Calculated properties

Formula; Symmetry; Case; Method; Shortest fluorine-molybdenum distance [angstrom]; Offset Δr(F) from the lattice site [angstrom]
molybdenum; Im-3m; Al-F complex (substitutional Al and off-center substitutional F on two Mo sites), 108-site supercell, 2.45 Å apart, on lattice sites 2.73 Å apart, sharing 1 host neighbour, F beside 4 Mo; r²SCAN; 2.18; 1.07